DFT results

r²SCAN+rVV10 gives wurtzite AlN with Ca on 25% of the cation sites and Ti on 25% of the cation sites (stress-free, one quasi-random Al24Ca12Ti12N48 cell) (remark: this method missed its lab check) an electromechanical coupling factor kt² of 12.3 %.

r²SCAN+rVV10 predicts that wz-Al0.67Sc0.33N with Si and compensating vacancies on 18.8% and 6.25% of the cation lattice sites, respectively (cell and ions relaxed to zero stress, single Al20Sc16Si9N48 SQS cell) (remark: this method missed its lab check) has an electromechanical coupling factor kt² of 20.5 %.

DFT-r2SCAN gives wurtzite Al0.67Sc0.33N with Ca on 8.33% of the cation sites and Si on 8.33% of the cation sites (stress-free, one quasi-random Al24Sc16Si4Ca4N48 cell) (remark: the same calculation in r2SCAN+rVV10 missed its lab check) an electromechanical coupling factor kt² of 18.0 %.

DFT-r2SCAN gives wurtzite AlN doped with 16.7% In on the cation sites ((0001)-oriented film at -1% biaxial strain, single Al40In8N48 special quasirandom structure) (remark: the same calculation in r2SCAN+rVV10 missed its lab check) an electromechanical coupling factor kt² of 3.9 %.

r²SCAN+rVV10 predicts that wurtzite AlN with Mg on 4.17% of the cation sites and Ge on 4.17% of the cation sites (stress-free, one quasi-random Al44Mg2Ge2N48 cell) (remark: this method missed its lab check) has an electromechanical coupling factor kt² of 6.7 %.

DFT-HSE06 gives Zn-Mo co-doped wurtzite AlN with 25% Zn and 8.33% Mo on the cation sites (cell and ions relaxed to zero stress, single Al32Zn12Mo4N48 SQS cell) (remark: the same calculation in r2SCAN+rVV10 missed its lab check) an electromechanical coupling factor kt² of 4.5 %.

r²SCAN+rVV10 gives Ca-Hf co-doped wurtzite AlN with 8.33% Ca and 8.33% Hf on the cation sites ((0001)-oriented film at +3% biaxial strain, single Al40Ca4Hf4N48 special quasirandom structure) (remark: this method missed its lab check) an electromechanical coupling factor kt² of 21.5 %.

DFT-PBEsol gives wurtzite ZnO with uncompensated vacancies on 6.25% of the O sites (stress-free, Zn48O45 cell) (remark: not checked against measurements) an electromechanical coupling factor kt² of 5.9 %.

DFT-r2SCAN gives wurtzite Ga0.75Sc0.25N doped with 8.33% Lu on the cation sites (cell and ions relaxed to zero stress, single Ga32Sc12Lu4N48 SQS cell) (remark: not checked against measurements) an electromechanical coupling factor kt² of 10.6 %.

r²SCAN+rVV10 gives wurtzite AlN doped with 8.33% In on the cation sites (cell and ions relaxed to zero stress, single Al44In4N48 SQS cell) (remark: this method missed its lab check) an electromechanical coupling factor kt² of 6.2 %.

DFT-PBEsol gives Zn-Hf co-doped wurtzite GaN with 4.17% Zn and 4.17% Hf on the cation sites (cell and ions relaxed to zero stress, single Ga44Zn2Hf2N48 SQS cell) (remark: not checked against measurements) an electromechanical coupling factor kt² of 1.9 %.

DFT-PBEsol gives wurtzite Al0.75Sc0.25N doped with 4.17% B on the cation sites (cell and ions relaxed to zero stress, single Al34Sc12B2N48 SQS cell) (remark: the same calculation in r2SCAN+rVV10 missed its lab check) an electromechanical coupling factor kt² of 17.6 %.

r²SCAN+rVV10 predicts that wurtzite ZnS doped with 16.7% Ca on the cation sites (cell and ions relaxed to zero stress, single Zn40Ca8S48 SQS cell) (remark: not checked against measurements; functionals disagree widely) has an electromechanical coupling factor kt² of 9.4 %.

DFT-HSE06 gives wurtzite GaN with Ca on 25% of the cation sites and Hf on 25% of the cation sites (stress-free, one quasi-random Ga24Ca12Hf12N48 cell) (remark: not checked against measurements) an electromechanical coupling factor kt² of 15.1 %.

DFT-PBEsol gives wz-Al0.75Sc0.25N with Zr and compensating vacancies on 12.5% and 4.17% of the cation lattice sites, respectively (cell and ions relaxed to zero stress, single Al28Sc12Zr6N48 SQS cell) (remark: the same calculation in r2SCAN+rVV10 missed its lab check) an electromechanical coupling factor kt² of 26.8 %.

DFT-HSE06 gives wurtzite ZnO doped with 4.17% Mg on the cation sites (cell and ions relaxed to zero stress, single Zn46Mg2O48 SQS cell) (remark: not checked against measurements) an electromechanical coupling factor kt² of 7.5 %.

DFT-PBEsol gives wurtzite-type AlN ((0001) layer biaxially strained by -2%) (remark: the same calculation in r2SCAN+rVV10 missed its lab check) an electromechanical coupling factor kt² of 4.3 %.

r²SCAN+rVV10 gives wurtzite Ga0.75Sc0.25N doped with 4.17% In on the cation sites (cell and ions relaxed to zero stress, single Ga34Sc12In2N48 SQS cell) (remark: not checked against measurements) an electromechanical coupling factor kt² of 7.3 %.

DFT-PBEsol predicts that wurtzite AlN with Er on 16.7% of the cation sites (stress-free, one quasi-random Al40Er8N48 cell) (remark: the same calculation in r2SCAN+rVV10 missed its lab check) has an electromechanical coupling factor kt² of 11.4 %.

DFT-PBEsol gives wurtzite Al0.83Sc0.17N doped with 8.33% Y on the cation sites (cell and ions relaxed to zero stress, single Al36Sc8Y4N48 SQS cell) (remark: the same calculation in r2SCAN+rVV10 missed its lab check) an electromechanical coupling factor kt² of 16.8 %.

DFT-PBEsol predicts that wurtzite GaN with Mg on 8.33% of the cation sites and Ti on 8.33% of the cation sites ((0001) film at +2% biaxial strain, one quasi-random Ga40Mg4Ti4N48 cell) (remark: not checked against measurements) has an electromechanical coupling factor kt² of 5.0 %.

DFT (LDA) gives wurtzite Al0.67Sc0.33N doped with 8.33% La on the cation sites ((0001)-oriented film at 0% biaxial strain, single Al28Sc16La4N48 special quasirandom structure) (remark: the same calculation in r2SCAN+rVV10 missed its lab check) an electromechanical coupling factor kt² of 19.7 %.

DFT-HSE06 gives Mg-Hf co-doped wurtzite GaN with 4.17% Mg and 4.17% Hf on the cation sites (cell and ions relaxed to zero stress, single Ga44Mg2Hf2N48 SQS cell) (remark: not checked against measurements) an electromechanical coupling factor kt² of 2.4 %.

DFT (LDA) predicts that Mg-Zr co-doped wurtzite GaN with 16.7% Mg and 16.7% Zr on the cation sites ((0001)-oriented film at 0% biaxial strain, single Ga32Mg8Zr8N48 special quasirandom structure) (remark: not checked against measurements) has an electromechanical coupling factor kt² of 11.4 %.